{"compound": "Si(100)-(2×1), with one OH and one H on each dimer, and every OH on the same side of the row", "system": "N atom (in a molecule with no bond to the surface; bonded to H and 2 Si; accepting an H bond from O, donating an H bond to O) of intact adsorbed SiMe3(NHSiMe3), coverage 0.85 per nm²", "method": "r2SCAN ΔSCF on r2SCAN+rVV10 geometries", "remark": "its lab check passed, but had no case like this; the surface is metastable, as it has a lower form", "core-level N 1s binding energy (from the vacuum level of the adsorbate-free surface, calibrated to one measured line) [eV]": 402.37}
{"compound": "bare β-Ga2O3(010)", "system": "N atom (bonded to 2 C and Hf, and to Ga of the surface; N-C 1.49 to 1.50 Å, N-Hf 2.22 Å, N-surface Ga 2.02 Å) of intact adsorbed Hf(NMe2)4, coverage 0.73 per nm²", "method": "HSE06 ΔSCF on r2SCAN+rVV10 geometries", "remark": "its lab check passed, but had no case like this; the surface is metastable, as it has a lower form; partly dissociated, with a bond stretched by over 18%; a bond of the surface opens", "core-level N 1s binding energy (from the vacuum level of the adsorbate-free surface, calibrated to one measured line) [eV]": 404.94}
{"compound": "a-InGaZnO₄ (6.9 OH/nm²)", "system": "N atom (bonded to 2 C and Si, and to Ga of the surface) of intact adsorbed SiH2(NEt2)2, coverage 0.43 × 10¹⁴ cm⁻²", "method": "HSE06 ΔSCF on r2SCAN+rVV10 geometries", "remark": "its lab check passed, but had no case like this; one small patch, and a learned potential made the glass; the surface is metastable, as it has a lower form; at best metastable, as a reacted form is lower; a bond of the surface opens", "core-level N 1s binding energy (from the vacuum level of the adsorbate-free surface, calibrated to one measured line) [eV]": 403.65}
{"compound": "adsorbate-free Cu(110)", "system": "N atom (in NH2; bonded to 2 H, and to 2 Cu of the surface) of the adsorbed product of the step NH3 → NH2* + H* (NH3 dissociates at a bond to H), coverage 0.93 × 10¹⁴ cm⁻²", "method": "RPBE ΔSCF on r2SCAN+rVV10 geometries", "remark": "the product may have lower forms", "core-level N 1s binding energy (from the Fermi level, calibrated to one measured line) [eV]": 397.63}